Relaxed structures from a DFT study of these cases:
- an O vacancy with added NH near the interface of amorphous Al2O3 on β-Ga2O3(-201)
- an O vacancy near the interface of amorphous Al2O3 on β-Ga2O3(-201)

They can include metastable forms and reference structures, such as a clean host or a free molecule. Learned potentials proposed many of the starting structures, and made any amorphous part.

A periodic cell (Al48Ga60HNO161, charge +2), relaxed in HSE06:
271
Lattice="10.5862 0 0 0.3246 10.5813 0 0 0 25.3893" pbc="T T T"
Al 0.479 9.943 0.036
Ga 5.972 8.688 0.107
Ga 3.684 6.647 0.242
Ga 7.837 0.154 0.424
Ga 9.882 2.253 0.372
Ga 1.695 4.233 0.452
O 3.383 4.848 0.819
O 5.454 6.943 0.76
O 7.617 9.076 1.005
O 0.995 2.666 1.073
O 6.209 4.017 1.144
O 0.419 5.521 1.067
O 4.771 9.96 1.09
O 9.596 0.473 1.173
O 6.65 1.44 1.24
O 3.895 1.915 1.23
O 8.401 6.137 1.163
O 2.611 7.694 1.282
O 10.492 8.497 1.311
O 1.85 10.429 1.318
O 8.815 3.391 1.408
Ga 6.449 5.886 2.01
Ga 4.339 3.755 2.086
Ga 2.071 1.598 2.235
Ga 1.038 7.19 2.249
Ga 8.686 8.027 2.18
Ga 3.217 9.278 2.155
Ga 5.062 0.793 2.411
Ga 7.264 2.9 2.468
Ga 9.367 4.949 2.484
Ga 10.837 10.105 2.631
O 4.93 5.314 3.109
O 7.108 7.366 3.133
O 2.753 3.21 3.155
O 3.308 0.383 3.29
O 5.5 2.522 3.326
O 9.886 6.712 3.261
O 7.654 4.634 3.355
O 2.067 6.027 3.429
O 4.278 8.184 3.412
O 1.474 8.826 3.41
O 9.243 9.453 3.442
O 0.612 1.077 3.48
O 6.446 10.254 3.5
O 8.312 1.765 3.594
O 10.51 3.925 3.569
Ga 3.776 6.493 3.95
Ga 5.977 8.534 4.002
Ga 7.781 0.102 4.149
Ga 9.994 2.262 4.145
Ga 1.647 4.355 4.063
Ga 3.173 0.502 5.147
Ga 9.738 6.861 5.13
Ga 5.361 2.63 5.184
Ga 7.542 4.748 5.203
Ga 1.362 8.932 5.246
O 4.87 0.946 5.711
O 9.242 5.19 5.731
O 0.827 7.261 5.748
O 7.051 3.067 5.754
O 3.043 9.418 5.751
O 1.474 4.468 5.933
O 3.651 6.587 5.861
O 5.844 8.69 5.889
O 7.664 0.238 5.992
O 2.042 1.685 5.976
O 9.848 2.369 5.997
O 4.208 3.815 5.951
O 6.393 5.934 5.955
O 8.591 8.027 5.955
O 10.774 10.135 5.997
Ga 4.828 5.363 6.932
Ga 7.029 7.467 6.944
Ga 4.074 8.33 6.928
Ga 0.475 1.113 6.975
Ga 8.078 2.006 7.008
Ga 2.652 3.232 6.96
Ga 10.261 4.122 6.982
Ga 1.873 6.21 6.952
Ga 9.205 9.564 6.975
Ga 6.227 10.462 6.957
O 9.279 0.753 8.004
O 6.513 1.424 8.002
O 0.882 2.881 7.994
O 8.701 3.552 8.02
O 3.074 5.005 7.986
O 0.319 5.636 8.012
O 5.248 7.106 7.97
O 2.497 7.76 7.953
O 7.424 9.206 7.982
O 4.686 9.874 7.97
O 1.496 0.049 8.234
O 3.677 2.18 8.218
O 5.854 4.31 8.228
O 8.042 6.41 8.236
O 10.222 8.502 8.242
Ga 3.202 0.486 8.733
Ga 1.343 8.937 8.749
Ga 5.365 2.627 8.763
Ga 7.542 4.74 8.796
Ga 9.741 6.819 8.788
Ga 9.149 0.87 9.847
Ga 0.741 3.013 9.838
Ga 2.935 5.119 9.841
Ga 5.133 7.219 9.823
Ga 7.304 9.319 9.828
O 0.244 1.34 10.426
O 2.426 3.454 10.427
O 4.616 5.567 10.443
O 6.807 7.659 10.448
O 8.977 9.779 10.435
O 3.076 0.608 10.607
O 8.004 2.069 10.649
O 5.243 2.74 10.64
O 3.964 8.397 10.611
O 1.199 9.047 10.624
O 6.152 10.52 10.622
O 10.182 4.189 10.681
O 7.434 4.861 10.684
O 1.787 6.292 10.687
O 9.613 6.929 10.678
Ga 1.294 0.242 11.595
Ga 6.427 1.494 11.607
Ga 3.486 2.375 11.635
Ga 2.414 7.84 11.628
Ga 10.035 8.697 11.643
Ga 4.581 9.953 11.582
Ga 8.618 3.609 11.655
Ga 5.638 4.499 11.683
Ga 0.216 5.729 11.684
Ga 7.835 6.578 11.708
O 1.943 1.764 12.633
O 2.803 9.577 12.633
O 10.648 10.249 12.634
O 4.676 1.141 12.703
O 6.847 3.253 12.713
O 4.07 3.926 12.665
O 6.262 6.03 12.724
O 8.48 8.12 12.677
O 0.599 7.498 12.791
O 5.594 8.895 12.839
O 7.45 0.44 12.852
O 9.643 2.568 12.898
O 1.213 4.684 12.923
O 9.034 5.332 12.854
O 3.389 6.834 12.968
Ga 0.782 2.967 13.339
Ga 7.295 9.327 13.298
Ga 9.162 0.868 13.354
Ga 2.915 5.126 13.438
Ga 5.093 7.246 13.44
Al 2.688 9.711 14.38
Al 4.589 1.155 14.489
Al 6.743 3.295 14.474
Al 9.055 5.445 14.645
Al 0.452 7.658 14.57
O 4.338 10.111 14.917
O 6.215 1.689 15.022
O 1.22 0.225 15.145
O 2.048 8.237 15.141
O 8.976 0.91 15.19
O 0.798 2.885 15.193
O 5.589 4.476 15.224
O 10.643 6.036 15.243
O 7.199 9.408 15.189
N 8.396 3.72 15.259
O 2.835 5.042 15.26
O 7.917 6.643 15.319
O 5.27 7.343 15.317
O 3.511 2.287 15.364
O 9.874 8.744 15.451
Al 6.326 6.009 15.88
Al 7.167 0.482 15.988
Al 1.887 1.657 15.961
Al 4.01 3.885 16.115
Al 9.875 2.796 16.198
Al 8.276 8.236 16.23
Al 5.429 9.012 16.15
Al 10.407 10.381 16.194
Al 1.431 5.197 16.487
O 8.083 3.099 16.633
H 9.862 6.624 16.886
Al 2.256 8.373 16.92
O 5.543 0.074 16.968
O 10.62 1.406 17.137
O 10.586 4.222 17.211
O 6.779 8.142 17.348
O 3.875 9.033 17.252
O 8.61 10.448 17.267
O 1.483 6.833 17.388
O 2.552 1.027 17.532
O 2.696 4.249 17.456
O 6.786 5.384 17.457
O 0.969 9.505 17.455
O 9.318 7.075 17.567
O 5.084 3.535 17.673
Al 4.041 0.13 17.896
Al 6.917 3.589 18.033
Al 1.018 0.465 18.305
Al 8.116 5.973 18.398
Al 3.838 4.17 18.757
Al 7.822 0.527 18.892
O 6.742 1.98 18.946
Al 10.239 4.158 18.943
O 8.47 4.329 18.945
Al 0.558 7.43 18.889
Al 6.636 8.344 19.126
O 4.432 0.487 19.609
O 10.747 5.78 19.599
O 4.216 5.618 19.662
O 7.566 6.92 19.727
O 2.147 7.93 19.678
O 4.936 8.41 19.695
O 7.566 9.669 19.755
O 9.194 0.705 19.903
O 0.478 2.912 19.862
O 10.336 8.605 19.93
O 1.198 0.2 19.963
O 3.505 2.963 19.989
Al 5.28 2.107 20.192
Al 3.669 7.225 20.154
Al 1.965 3.087 20.83
Al 4.459 9.79 20.804
Al 10.558 1.307 20.944
O 5.861 3.74 20.874
Al 1.265 9.167 20.912
Al 9.099 9.622 20.928
Al 5.073 5.315 21.33
Al 0.354 5.816 21.369
Al 8.038 6.538 21.42
O 1.701 4.67 21.683
O 9.261 5.248 21.832
O 4.141 6.881 21.813
O 2.962 9.465 21.767
O 5.481 1.486 21.882
O 10.641 10.255 21.932
O 1.584 1.843 21.959
O 6.447 6.263 22.038
O 0.934 7.336 22.017
O 8.7 8.061 21.953
O 5.599 9.342 22.056
O 9.519 2.225 22.243
O 7.863 0 22.318
Al 6.202 0.091 22.743
Al 5.642 3.122 22.724
O 4.324 4.386 22.706
Al 5.521 7.674 22.826
Al 8.907 3.742 22.913
Al 2.699 4.76 23.182
Al 9.283 0.673 23.251
O 7.203 3.699 23.46
Al 3.136 9.432 23.573
Al 1.751 1.736 23.692
Al 8.66 8.293 23.713
Al 1.019 7.38 23.757
O 6.947 7.965 23.98
O 3.075 0.554 24.094
O 2.083 3.422 24.152
O 2.257 6.152 24.202
O 9.902 7.043 24.247
O 4.312 8.2 24.173
O 1.555 8.969 24.26
O 0.253 1.039 24.361
O 5.293 2.403 24.359
O 9.76 4.167 24.407
O 9.44 9.739 24.403
O 6.215 10.503 24.484
O 8.276 1.68 24.674
Al 4.512 0.975 25.145
Al 6.823 2.88 25.137
Al 9.602 5.663 25.31

A periodic cell (Al48Ga60HNO161, charge +1, net moment 1 μB), relaxed in HSE06:
271
Lattice="10.5862 0 0 0.3246 10.5813 0 0 0 25.3893" pbc="T T T"
Al 0.465 9.924 0.03
Ga 5.974 8.668 0.113
Ga 3.679 6.642 0.233
Ga 7.829 0.135 0.42
Ga 9.874 2.237 0.358
Ga 1.685 4.221 0.452
O 3.373 4.842 0.821
O 5.45 6.931 0.772
O 7.61 9.063 1.018
O 0.982 2.654 1.079
O 0.401 5.505 1.067
O 4.768 9.947 1.1
O 9.591 0.455 1.17
O 3.885 1.9 1.242
O 6.202 4.009 1.163
O 8.395 6.124 1.163
O 6.654 1.427 1.258
O 2.612 7.684 1.288
O 10.49 8.484 1.31
O 1.846 10.418 1.318
O 8.804 3.378 1.399
Ga 6.45 5.877 2.018
Ga 4.338 3.752 2.086
Ga 2.074 1.592 2.233
Ga 1.037 7.185 2.249
Ga 8.688 8.018 2.182
Ga 3.215 9.271 2.16
Ga 5.063 0.788 2.42
Ga 7.266 2.894 2.481
Ga 9.373 4.942 2.475
Ga 10.841 10.102 2.626
O 4.93 5.308 3.118
O 7.112 7.358 3.142
O 2.753 3.208 3.154
O 3.311 0.379 3.297
O 5.501 2.518 3.334
O 9.89 6.711 3.258
O 7.662 4.631 3.357
O 2.069 6.025 3.428
O 4.284 8.181 3.415
O 1.48 8.826 3.41
O 9.25 9.448 3.443
O 0.617 1.073 3.479
O 6.452 10.25 3.505
O 8.321 1.762 3.597
O 10.515 3.922 3.563
Ga 3.778 6.492 3.953
Ga 5.982 8.531 4.007
Ga 10.003 2.26 4.147
Ga 1.651 4.354 4.064
Ga 7.789 0.099 4.151
Ga 9.75 6.878 5.129
Ga 3.187 0.516 5.154
Ga 5.373 2.644 5.191
Ga 7.555 4.765 5.205
Ga 1.375 8.95 5.248
O 4.886 0.957 5.713
O 7.067 3.081 5.748
O 9.258 5.205 5.723
O 0.842 7.277 5.74
O 3.058 9.431 5.75
O 4.222 3.833 5.948
O 1.489 4.482 5.93
O 3.662 6.601 5.861
O 5.858 8.704 5.892
O 7.681 0.256 5.991
O 2.059 1.706 5.971
O 9.867 2.387 5.995
O 6.407 5.955 5.951
O 8.607 8.05 5.952
O 10.791 10.161 5.988
Ga 4.844 5.382 6.935
Ga 7.045 7.49 6.948
Ga 4.091 8.35 6.934
Ga 0.495 1.133 6.98
Ga 8.098 2.028 7.007
Ga 2.671 3.251 6.966
Ga 10.281 4.142 6.98
Ga 1.892 6.231 6.951
Ga 9.225 9.588 6.977
Ga 6.246 10.483 6.965
O 9.304 0.782 8
O 6.534 1.448 7.998
O 0.907 2.904 7.992
O 8.719 3.576 8.006
O 3.094 5.026 7.984
O 0.337 5.662 7.998
O 5.266 7.129 7.969
O 2.515 7.782 7.951
O 7.447 9.233 7.982
O 4.704 9.896 7.972
O 1.526 0.07 8.227
O 3.706 2.195 8.212
O 5.878 4.326 8.214
O 8.07 6.431 8.217
O 10.258 8.531 8.222
Ga 3.227 0.509 8.751
Ga 5.389 2.649 8.774
Ga 7.564 4.766 8.787
Ga 9.767 6.854 8.775
Ga 1.371 8.963 8.763
Ga 9.185 0.91 9.849
Ga 0.782 3.042 9.844
Ga 2.971 5.152 9.846
Ga 5.157 7.259 9.828
Ga 7.334 9.369 9.836
O 0.282 1.37 10.42
O 2.471 3.48 10.411
O 4.656 5.598 10.429
O 6.842 7.697 10.418
O 9.018 9.816 10.413
O 3.105 0.642 10.619
O 8.039 2.11 10.643
O 5.276 2.773 10.642
O 10.214 4.225 10.649
O 9.661 6.993 10.647
O 3.994 8.438 10.617
O 1.241 9.089 10.629
O 6.179 10.57 10.618
O 7.465 4.897 10.662
O 1.824 6.331 10.677
Ga 1.335 0.286 11.617
Ga 6.462 1.539 11.626
Ga 8.651 3.658 11.638
Ga 2.446 7.875 11.649
Ga 10.071 8.744 11.645
Ga 4.621 9.99 11.605
Ga 3.513 2.415 11.655
Ga 5.678 4.538 11.686
Ga 0.249 5.764 11.665
Ga 7.876 6.641 11.681
O 1.954 1.825 12.632
O 10.68 10.304 12.619
O 4.705 1.178 12.71
O 6.887 3.3 12.706
O 4.105 3.968 12.656
O 9.112 5.447 12.749
O 6.314 6.073 12.697
O 8.508 8.186 12.651
O 2.853 9.618 12.655
O 7.497 0.477 12.842
O 0.664 7.548 12.781
O 5.649 8.924 12.831
O 9.657 2.636 12.917
O 1.254 4.711 12.905
O 3.443 6.856 12.961
Ga 9.198 0.916 13.349
Ga 0.805 3.014 13.407
Ga 5.148 7.275 13.449
Ga 7.337 9.375 13.356
Ga 2.949 5.156 13.451
Al 2.776 9.736 14.414
Al 4.646 1.204 14.507
Al 6.806 3.378 14.49
Al 9.124 5.555 14.543
Al 0.551 7.675 14.571
O 4.425 10.15 14.937
O 6.263 1.76 15.003
O 1.286 0.237 15.148
N 8.544 3.857 15.073
O 2.149 8.241 15.145
O 9.084 0.96 15.192
O 0.763 2.906 15.243
O 5.624 4.543 15.207
O 10.72 6.051 15.205
O 7.235 9.51 15.215
O 2.859 5.035 15.266
O 8.009 6.726 15.315
O 5.337 7.38 15.305
O 3.524 2.303 15.368
O 9.969 8.759 15.402
Al 6.431 6.071 15.895
Al 1.871 1.693 16.011
Al 7.299 0.695 16.104
Al 4.058 3.893 16.108
Al 5.528 9.063 16.147
Al 9.676 2.699 16.219
Al 10.511 10.352 16.172
Al 8.356 8.42 16.307
Al 1.406 5.129 16.465
H 9.867 6.622 16.863
Al 2.343 8.322 16.933
O 5.633 0.112 17.05
O 0.106 1.358 17.136
O 7.983 2.205 17.102
O 10.517 4.186 17.216
O 8.702 10.169 17.208
O 6.963 5.208 17.342
O 6.782 8.078 17.326
O 3.95 9.036 17.255
O 2.696 4.188 17.448
O 1.533 6.782 17.374
O 1.054 9.453 17.451
O 2.603 1.021 17.551
O 9.395 7.045 17.61
O 5.116 3.502 17.674
Al 4.093 0.132 17.922
Al 6.967 3.346 18.091
Al 1.078 0.415 18.299
Al 8.179 5.862 18.375
Al 3.847 4.101 18.748
Al 7.814 0.537 18.809
Al 0.537 7.382 18.837
Al 10.241 4.083 18.944
O 8.476 4.216 18.985
Al 6.648 8.282 19.102
O 6.626 1.886 19.18
O 10.743 5.723 19.592
O 4.372 0.426 19.667
O 4.215 5.549 19.675
O 7.567 6.83 19.682
O 2.144 7.873 19.673
O 4.951 8.331 19.709
O 7.577 9.626 19.692
O 9.174 0.667 19.871
O 0.484 2.854 19.873
O 10.336 8.556 19.914
O 1.186 0.152 19.965
O 3.498 2.923 20.011
Al 3.663 7.157 20.143
Al 5.221 2.043 20.297
Al 1.956 3.046 20.843
Al 4.432 9.704 20.807
Al 10.54 1.262 20.916
Al 1.247 9.113 20.895
Al 9.075 9.598 20.867
O 5.822 3.692 20.979
Al 5.053 5.271 21.361
Al 0.341 5.781 21.355
Al 8.023 6.494 21.387
O 1.686 4.633 21.691
O 9.247 5.215 21.833
O 4.118 6.841 21.818
O 2.935 9.409 21.778
O 8.671 8.027 21.918
O 10.611 10.22 21.915
O 5.405 1.448 21.983
O 1.576 1.801 21.968
O 6.436 6.24 22.031
O 0.913 7.3 22.015
O 5.571 9.3 22.075
O 9.5 2.191 22.236
O 8.159 10.538 22.311
Al 6.178 0.049 22.755
Al 5.617 3.106 22.778
O 4.309 4.39 22.779
Al 5.508 7.633 22.826
Al 8.89 3.711 22.911
Al 9.265 0.634 23.227
Al 2.67 4.738 23.194
O 7.195 3.682 23.499
Al 3.12 9.397 23.574
Al 1.742 1.702 23.695
Al 0.993 7.355 23.75
Al 8.642 8.277 23.674
O 6.934 7.942 23.981
O 3.063 0.518 24.109
O 2.066 3.39 24.161
O 2.216 6.123 24.217
O 9.876 7.023 24.238
O 4.291 8.154 24.184
O 1.537 8.939 24.263
O 0.24 1.009 24.36
O 5.283 2.392 24.415
O 9.754 4.14 24.405
O 9.424 9.712 24.396
O 6.208 10.476 24.503
O 8.266 1.653 24.675
Al 4.5 0.95 25.157
Al 6.825 2.862 25.163
Al 9.586 5.643 25.3

A periodic cell (Al48Ga60HNO161), relaxed in HSE06:
271
Lattice="10.5862 0 0 0.3246 10.5813 0 0 0 25.3893" pbc="T T T"
Al 0.455 9.944 0.023
Ga 5.968 8.689 0.115
Ga 3.669 6.665 0.216
Ga 9.87 2.257 0.347
Ga 7.826 0.151 0.414
Ga 1.679 4.241 0.44
O 3.366 4.862 0.818
O 5.442 6.948 0.771
O 7.602 9.084 1.026
O 0.979 2.674 1.077
O 0.391 5.522 1.067
O 4.761 9.959 1.105
O 9.588 0.47 1.17
O 3.878 1.913 1.243
O 6.202 4.023 1.164
O 8.387 6.138 1.164
O 6.649 1.438 1.265
O 2.608 7.696 1.291
O 10.483 8.498 1.313
O 1.842 10.432 1.318
O 8.807 3.389 1.41
Ga 6.446 5.893 2.011
Ga 4.333 3.767 2.08
Ga 2.07 1.607 2.229
Ga 1.034 7.195 2.247
Ga 8.685 8.033 2.18
Ga 3.212 9.283 2.161
Ga 5.064 0.798 2.416
Ga 7.265 2.904 2.481
Ga 9.373 4.952 2.473
Ga 10.839 10.114 2.623
O 4.929 5.32 3.114
O 7.11 7.37 3.14
O 2.753 3.22 3.152
O 3.312 0.391 3.298
O 5.501 2.529 3.336
O 9.889 6.72 3.26
O 7.664 4.64 3.361
O 2.069 6.035 3.428
O 4.284 8.191 3.417
O 1.479 8.837 3.41
O 9.249 9.459 3.444
O 0.616 1.085 3.477
O 6.451 10.26 3.51
O 8.321 1.77 3.601
O 10.516 3.933 3.566
Ga 3.779 6.501 3.953
Ga 5.983 8.54 4.01
Ga 10.004 2.27 4.148
Ga 1.653 4.363 4.066
Ga 7.789 0.107 4.154
Ga 9.76 6.879 5.133
Ga 3.198 0.517 5.156
Ga 5.383 2.644 5.195
Ga 7.565 4.765 5.209
Ga 1.384 8.952 5.25
O 4.898 0.956 5.714
O 7.078 3.08 5.749
O 9.269 5.205 5.724
O 0.855 7.276 5.737
O 3.071 9.429 5.746
O 1.5 4.483 5.931
O 3.673 6.601 5.862
O 5.869 8.704 5.895
O 7.691 0.255 5.996
O 2.069 1.708 5.973
O 9.877 2.387 5.997
O 4.233 3.834 5.951
O 6.418 5.955 5.956
O 8.617 8.05 5.956
O 10.801 10.161 5.992
Ga 4.856 5.38 6.943
Ga 4.103 8.35 6.939
Ga 0.508 1.133 6.987
Ga 8.109 2.026 7.014
Ga 2.683 3.25 6.973
Ga 10.293 4.141 6.987
Ga 1.903 6.231 6.955
Ga 7.057 7.488 6.957
Ga 9.236 9.587 6.987
Ga 6.259 10.482 6.973
O 2.526 7.783 7.946
O 9.318 0.779 8.006
O 6.545 1.447 7.998
O 0.921 2.902 7.995
O 8.73 3.575 8.005
O 3.107 5.024 7.986
O 0.348 5.662 7.995
O 5.278 7.126 7.974
O 7.46 9.23 7.99
O 4.715 9.894 7.97
O 1.546 0.064 8.222
O 3.726 2.188 8.209
O 5.896 4.318 8.213
O 8.089 6.423 8.216
O 10.276 8.523 8.221
Ga 3.243 0.505 8.763
Ga 5.405 2.645 8.787
Ga 7.579 4.762 8.8
Ga 9.782 6.849 8.789
Ga 1.386 8.96 8.773
Ga 5.178 7.248 9.841
Ga 9.207 0.901 9.864
Ga 0.801 3.034 9.855
Ga 2.989 5.144 9.856
Ga 7.357 9.357 9.854
O 0.313 1.353 10.41
O 2.501 3.462 10.399
O 4.68 5.581 10.424
O 6.868 7.678 10.414
O 9.046 9.801 10.41
O 3.132 0.629 10.624
O 8.055 2.099 10.646
O 5.302 2.761 10.65
O 10.228 4.222 10.637
O 4.015 8.429 10.621
O 1.266 9.084 10.633
O 6.199 10.562 10.618
O 7.483 4.883 10.667
O 1.838 6.329 10.664
O 9.68 6.982 10.654
Ga 1.36 0.274 11.631
Ga 6.488 1.521 11.646
Ga 4.649 9.976 11.622
Ga 3.538 2.405 11.664
Ga 8.675 3.649 11.654
Ga 5.702 4.525 11.698
Ga 0.268 5.756 11.677
Ga 7.897 6.627 11.701
Ga 2.462 7.864 11.66
Ga 10.092 8.733 11.666
O 1.983 1.81 12.627
O 8.527 8.175 12.648
O 10.702 10.297 12.617
O 4.737 1.169 12.719
O 6.919 3.289 12.724
O 4.129 3.957 12.653
O 6.327 6.064 12.69
O 2.883 9.604 12.667
O 7.524 0.447 12.847
O 9.129 5.419 12.758
O 0.695 7.537 12.779
O 5.686 8.907 12.829
O 9.696 2.602 12.882
O 1.3 4.673 12.854
O 3.468 6.835 12.947
Ga 9.22 0.904 13.361
Ga 0.826 2.998 13.399
Ga 7.369 9.348 13.41
Ga 2.969 5.142 13.458
Ga 5.165 7.265 13.454
Al 2.812 9.712 14.436
Al 4.68 1.197 14.524
Al 6.839 3.376 14.514
Al 9.16 5.528 14.573
Al 0.589 7.636 14.595
O 4.463 10.143 14.944
O 6.299 1.748 15.019
O 1.317 0.214 15.149
O 0.211 5.979 15.114
O 9.102 0.963 15.2
O 0.776 2.865 15.223
N 8.509 3.897 15.228
O 5.637 4.543 15.215
O 2.19 8.217 15.158
O 7.264 9.49 15.248
O 2.87 5.022 15.261
O 8.023 6.709 15.304
O 5.339 7.377 15.298
O 3.55 2.295 15.373
O 10.009 8.737 15.383
Al 6.442 6.095 15.914
Al 1.893 1.673 16.004
Al 7.322 0.637 16.112
Al 4.068 3.898 16.114
H 8.159 4.292 16.108
Al 9.714 2.663 16.216
Al 5.574 9.044 16.163
Al 10.503 10.318 16.185
Al 8.48 8.288 16.426
Al 1.381 5.151 16.457
Al 2.357 8.295 16.962
O 5.662 0.099 17.079
O 0.128 1.333 17.128
O 7.983 2.114 17.201
O 10.546 4.135 17.207
O 8.754 10.134 17.207
O 6.751 8.047 17.327
O 3.963 9.031 17.257
O 2.703 4.198 17.439
O 6.976 5.227 17.358
O 1.52 6.775 17.353
O 2.621 1.006 17.549
O 1.052 9.428 17.459
O 5.125 3.516 17.692
O 9.322 7.177 17.704
Al 4.109 0.116 17.929
Al 6.971 3.353 18.146
Al 1.097 0.396 18.288
Al 8.213 5.946 18.369
Al 3.841 4.12 18.745
Al 0.338 7.421 18.689
Al 7.813 0.589 18.771
Al 10.228 4.103 18.923
O 8.471 4.246 18.971
Al 6.638 8.285 19.1
O 6.604 1.911 19.233
O 10.696 5.747 19.561
O 2.111 7.902 19.634
O 4.353 0.44 19.677
O 4.189 5.567 19.679
O 7.475 6.806 19.717
O 4.932 8.347 19.712
O 7.561 9.652 19.665
O 9.147 0.694 19.876
O 0.459 2.875 19.875
O 10.307 8.586 19.917
O 1.168 0.169 19.959
O 3.48 2.945 20.014
Al 3.619 7.181 20.12
Al 5.19 2.061 20.31
Al 1.931 3.072 20.831
Al 1.228 9.101 20.849
Al 9.052 9.622 20.837
Al 4.407 9.709 20.802
Al 10.524 1.276 20.899
O 5.796 3.721 20.995
Al 0.317 5.823 21.308
Al 5.026 5.304 21.36
Al 7.982 6.503 21.393
O 1.658 4.663 21.676
O 9.23 5.241 21.837
O 4.094 6.872 21.806
O 2.91 9.425 21.773
O 8.639 8.041 21.909
O 10.591 10.245 21.912
O 5.378 1.477 22.001
O 1.566 1.825 21.961
O 0.896 7.323 22.005
O 6.408 6.246 22.081
O 5.539 9.325 22.087
O 9.487 2.212 22.24
O 8.136 10.548 22.318
Al 6.155 0.072 22.753
Al 5.596 3.141 22.779
O 4.282 4.422 22.787
Al 5.483 7.653 22.825
Al 8.88 3.737 22.903
Al 9.257 0.646 23.206
Al 2.637 4.764 23.176
O 7.185 3.7 23.501
Al 3.101 9.413 23.56
Al 1.729 1.722 23.682
Al 0.97 7.376 23.734
Al 8.622 8.307 23.654
O 6.916 7.978 23.984
O 3.047 0.535 24.108
O 2.046 3.412 24.151
O 2.187 6.14 24.216
O 9.856 7.051 24.236
O 4.265 8.165 24.189
O 1.522 8.954 24.264
O 0.231 1.029 24.359
O 5.266 2.423 24.423
O 9.738 4.158 24.41
O 9.41 9.733 24.398
O 6.192 10.503 24.506
O 8.255 1.674 24.682
Al 4.485 0.974 25.149
Al 6.818 2.879 25.154
Al 9.577 5.668 25.294
